crystal, symmetry, observed, theory, result
NbSb3O8, Pc, -, DFT-r2SCAN, DOS effective mass md* of the conduction band 0.74 m_e; conduction-band effective DOS at 300 K 1.6e+19 cm^-3; gap to the next-higher conduction band 0.31 eV; hole effective mass 3.9 m_e; density of states effective mass of holes 6.4 m_e; effective density of states at the valence band edge at 300 K 4.1e+20 cm^-3
Ti2CoIrAs2, Pm, -, DFT-r2SCAN, DOS effective mass md* of the conduction band 2.8 m_e; conduction-band effective DOS at 300 K 1.2e+20 cm^-3; gap to the next-higher conduction band 0.09 eV; hole effective mass 1.3 m_e; density of states effective mass of holes 1.9 m_e; effective density of states at the valence band edge at 300 K 6.8e+19 cm^-3
SrSnTa2O7, I-4m2, -, DFT-r2SCAN, DOS effective mass md* of the conduction band 1.2 m_e; conduction-band effective DOS at 300 K 3.2e+19 cm^-3; gap to the next-higher conduction band 0.11 eV; hole effective mass 1.1 m_e; density of states effective mass of holes 2.1 m_e; effective density of states at the valence band edge at 300 K 7.7e+19 cm^-3
CeTaO4Br, C2/m, -, DFT-r2SCAN, DOS effective mass md* of the conduction band 21 m_e; conduction-band effective DOS at 300 K 2.5e+21 cm^-3; gap to the next-higher conduction band 0.00 eV; hole effective mass 1.2 m_e; density of states effective mass of holes 8.3 m_e; effective density of states at the valence band edge at 300 K 6.1e+20 cm^-3
CaBi2F8, I4/mmm, -, DFT-r2SCAN, DOS effective mass md* of the conduction band 0.56 m_e; conduction-band effective DOS at 300 K 1e+19 cm^-3; gap to the next-higher conduction band 1.89 eV; hole effective mass 3.3 m_e; density of states effective mass of holes 7.0 m_e; effective density of states at the valence band edge at 300 K 4.6e+20 cm^-3
Ba9La2S12, C2/m, -, r2SCAN+rVV10, DOS effective mass md* of the conduction band 1.3 m_e; conduction-band effective DOS at 300 K 3.7e+19 cm^-3; gap to the next-higher conduction band 0.31 eV; hole effective mass 4.0 m_e; density of states effective mass of holes 3.4 m_e; effective density of states at the valence band edge at 300 K 1.6e+20 cm^-3
Na2Al(CO3)(PO4), P21/m, -, DFT-r2SCAN, DOS effective mass md* of the conduction band 0.58 m_e; conduction-band effective DOS at 300 K 1.1e+19 cm^-3; gap to the next-higher conduction band 1.01 eV; hole effective mass 24 m_e; density of states effective mass of holes 19 m_e; effective density of states at the valence band edge at 300 K 2e+21 cm^-3
TiS2, R-3m, -, r2SCAN+rVV10, DOS effective mass md* of the conduction band 2.2 m_e; conduction-band effective DOS at 300 K 8.4e+19 cm^-3; gap to the next-higher conduction band 1.42 eV; hole effective mass 0.25 m_e; density of states effective mass of holes 0.78 m_e; effective density of states at the valence band edge at 300 K 1.7e+19 cm^-3
CsAg2AlF6, R-3, -, DFT-r2SCAN, DOS effective mass md* of the conduction band 0.53 m_e; conduction-band effective DOS at 300 K 9.6e+18 cm^-3; gap to the next-higher conduction band 2.93 eV; hole effective mass 37 m_e; density of states effective mass of holes 36 m_e; effective density of states at the valence band edge at 300 K 5.5e+21 cm^-3
tetragonal perovskite KMnF3, I4/mcm, -, r2SCAN+U, DOS effective mass md* of the conduction band 0.52 m_e; conduction-band effective DOS at 300 K 9.5e+18 cm^-3; gap to the next-higher conduction band in the same spin channel 1.52 eV; hole effective mass 12 m_e; density of states effective mass of holes 28 m_e; effective density of states at the valence band edge at 300 K 3.8e+21 cm^-3
SrY2Se4, Pnma, -, r2SCAN+rVV10, DOS effective mass md* of the conduction band 0.61 m_e; conduction-band effective DOS at 300 K 1.2e+19 cm^-3; gap to the next-higher conduction band 0.22 eV; hole effective mass 0.74 m_e; density of states effective mass of holes 1.2 m_e; effective density of states at the valence band edge at 300 K 3.2e+19 cm^-3
Cs2MnCl4F2, I4/mmm, -, r2SCAN+U+rVV10, DOS effective mass md* of the conduction band 7.1 m_e; conduction-band effective DOS at 300 K 4.8e+20 cm^-3; gap to the next-higher conduction band in the same spin channel 0.70 eV; hole effective mass 1.5 m_e; density of states effective mass of holes 3.4 m_e; effective density of states at the valence band edge at 300 K 1.6e+20 cm^-3
Ca3Ga2O6, I4/mmm, -, DFT-r2SCAN, DOS effective mass md* of the conduction band 0.47 m_e; conduction-band effective DOS at 300 K 8e+18 cm^-3; gap to the next-higher conduction band 1.74 eV; hole effective mass 1.2 m_e; density of states effective mass of holes 2.3 m_e; effective density of states at the valence band edge at 300 K 8.5e+19 cm^-3
Na5Sm4Si4O16F, I-4, -, DFT-r2SCAN, DOS effective mass md* of the conduction band 0.52 m_e; conduction-band effective DOS at 300 K 9.4e+18 cm^-3; gap to the next-higher conduction band 1.00 eV; hole effective mass 11 m_e; density of states effective mass of holes 12 m_e; effective density of states at the valence band edge at 300 K 1.1e+21 cm^-3
CsReBrCl3, Ama2, -, r2SCAN+rVV10, DOS effective mass md* of the conduction band 11 m_e; conduction-band effective DOS at 300 K 9.1e+20 cm^-3; gap to the next-higher conduction band 0.00 eV; hole effective mass 42 m_e; density of states effective mass of holes 11 m_e; effective density of states at the valence band edge at 300 K 9.6e+20 cm^-3
Ba2YCu2InO7, P4/mmm, -, DFT-r2SCAN, DOS effective mass md* of the conduction band 2.7 m_e; conduction-band effective DOS at 300 K 1.1e+20 cm^-3; gap to the next-higher conduction band in the same spin channel 0.00 eV; hole effective mass 0.53 m_e; density of states effective mass of holes 2.9 m_e; effective density of states at the valence band edge at 300 K 1.2e+20 cm^-3
PbTe, Cm, "PbTe (halite, Fm-3m): hole mass 0.14 m_e (density-of-states)", r2SCAN+rVV10, DOS effective mass md* of the conduction band 0.48 m_e; conduction-band effective DOS at 300 K 8.4e+18 cm^-3; gap to the next-higher conduction band 1.20 eV; hole effective mass 0.52 m_e; density of states effective mass of holes 1.8 m_e; effective density of states at the valence band edge at 300 K 6.1e+19 cm^-3
GaCrF5, Immm, -, r2SCAN+U, DOS effective mass md* of the conduction band 1.4 m_e; conduction-band effective DOS at 300 K 4.4e+19 cm^-3; gap to the next-higher conduction band in the same spin channel 1.96 eV; density of states effective mass of holes 39 m_e; effective density of states at the valence band edge at 300 K 6.1e+21 cm^-3; splitting between the top valence band and the next same-spin band 0.72 eV
CsNaAsCl6, P312, -, r2SCAN+rVV10, DOS effective mass md* of the conduction band 15 m_e; conduction-band effective DOS at 300 K 1.4e+21 cm^-3; gap to the next-higher conduction band in the same spin channel 3.63 eV; density of states effective mass of holes 21 m_e; effective density of states at the valence band edge at 300 K 2.4e+21 cm^-3; splitting between the top valence band and the next same-spin band 1.06 eV
KNa2ZnF5, Immm, -, DFT-r2SCAN, DOS effective mass md* of the conduction band 0.55 m_e; conduction-band effective DOS at 300 K 1e+19 cm^-3; gap to the next-higher conduction band 3.70 eV; hole effective mass 2.2 m_e; density of states effective mass of holes 7.0 m_e; effective density of states at the valence band edge at 300 K 4.7e+20 cm^-3
Li2SrTiO4, P3_121, -, DFT-r2SCAN, DOS effective mass md* of the conduction band 0.91 m_e; conduction-band effective DOS at 300 K 2.2e+19 cm^-3; gap to the next-higher conduction band 0.29 eV; hole effective mass 10 m_e; density of states effective mass of holes 18 m_e; effective density of states at the valence band edge at 300 K 1.9e+21 cm^-3
KTlPbSe2, C2/m, -, r2SCAN+rVV10, DOS effective mass md* of the conduction band 0.89 m_e; conduction-band effective DOS at 300 K 2.1e+19 cm^-3; gap to the next-higher conduction band 0.34 eV; hole effective mass 0.93 m_e; density of states effective mass of holes 2.3 m_e; effective density of states at the valence band edge at 300 K 8.8e+19 cm^-3
Ca4FeGa3O10, P21/c, -, r2SCAN+U, DOS effective mass md* of the conduction band 18 m_e; conduction-band effective DOS at 300 K 2e+21 cm^-3; gap to the next-higher conduction band in the same spin channel 0.00 eV; hole effective mass 9.5 m_e; density of states effective mass of holes 11 m_e; effective density of states at the valence band edge at 300 K 9e+20 cm^-3
In3GaO6, Ia-3, -, DFT-r2SCAN, DOS effective mass md* of the conduction band 0.21 m_e; conduction-band effective DOS at 300 K 2.4e+18 cm^-3; gap to the next-higher conduction band 3.83 eV; hole effective mass 4.7 m_e; density of states effective mass of holes 12 m_e; effective density of states at the valence band edge at 300 K 1.1e+21 cm^-3